crystal & symmetry & theory & E_form [eV/atom] \\
\hline
monoclinic LiMoO₆P & P2₁/c, no. 14 & DFT (r2SCAN) & -2.30 \\
triclinic CuCaP₂O₇ & P1̄, no. 2 & r2SCAN+U & -2.51 \\
Sm3Si2O6Cl5 & C2/m & DFT (r2SCAN) & -3.08 \\
triclinic C₂₀H₂₀N₄ & P1̄, no. 2 & r2SCAN+rVV10 & 0.01 \\
monoclinic ZnAu₂NiBa₈ & P2/m, no. 10 & DFT (r2SCAN) & -0.27 \\
cubic GaRhFeHf & F4̄3m, no. 216 & DFT (r2SCAN) & -0.55 \\
orthorhombic Zn₁₀ScLa & Pmmm, no. 47 & DFT (r2SCAN) & -0.29 \\
orthorhombic PtPd₅ & Cmmm, no. 65 & DFT (r2SCAN) & -0.01 \\
monoclinic Th₂TlK₃S₆ & C2/m, no. 12 & r2SCAN+rVV10 & -1.79 \\
hexagonal IrSr & P6₃/mmc, no. 194 & r2SCAN+rVV10 & -0.26 \\
tetragonal Au₂RaF₈ & I4̄, no. 82 & DFT (r2SCAN) & -2.09 \\
monoclinic DyTl₃Sb₂S₆ & C2/m, no. 12 & r2SCAN+rVV10 & -0.83 \\